{"formula": "BF3/(2×2)-O/Ir(111) with a quarter monolayer of fcc-site O", "case": "molecularly adsorbed at 0.98 per nm²", "xc": "rev-vdW-DF2", "remark": "not checked against measurements; a bond of the surface opens", "adsorption energy, negative when adsorption is favourable [eV]": -0.27}
{"formula": "organosilicate glass (SiCOH) with CH3/Si = 2/3 (Si27C18O45H54 model)", "case": "one N2 molecule, at the bottleneck of one simulation cell, centered 1.83 Å from the nearest atom of the unperturbed glass, shortest guest–host contact N···H 2.52 Å", "xc": "r2SCAN+rVV10", "remark": "not checked against measurements; the glass is a bond-switching model; one of the path's saddles is unconfirmed, so the barrier may be too low; the top is approximate, as no saddle converged", "gas permeation barrier, taken as the maximum insertion energy along the easiest path through the glass with respect to the free gas [eV]": 0.24, "energy barrier for diffusion along the easiest path through the glass (highest point minus lowest-energy site) [eV]": 0.50, "change in the permeation barrier due to zero-point motion [eV]": 0.03}
{"formula": "0.5 ML O(3-fold hollow)/Mo(110)-(2×1)", "case": "C atom (bonded to 3 H and Si; one of 3 alike) of intact adsorbed SiMe3Cl, adsorbate coverage of 0.89 per nm²", "xc": "r2SCAN ΔSCF on r2SCAN+rVV10 geometries", "remark": "not checked against measurements; at best metastable, as a reacted form is lower; the hole is probably overscreened in this small cell", "vacuum-referenced C 1s binding-energy shift (work function of the adsorbate-free surface added) vs. C bonded to 3 H and Si in gas-phase trimethylsilyl chloride [eV]": -0.65, "final-state (screening) part of the C 1s shift (relative to C bonded to 3 H and Si in gaseous SiMe3Cl, after adding the adsorbate-free surface's work function) [eV]": -1.73}
{"formula": "freestanding HfO2 membrane with (100) faces and 6 cation layers, derived from the polar oIII polymorph (Pca2_1)", "case": "polar c axis, coverage of 2 H2O per 25 Å² on each face", "xc": "PBEsol on r2SCAN+rVV10 geometries", "remark": "the same calculation in r2SCAN+rVV10 missed its lab check", "γ_surf (mean of both faces, relative to the crystal and free H2O at 0 K) [J/m^2]": -0.17, "binding energy per adsorbed H2O relative to the pristine film (negative for favorable binding) [eV]": -1.426}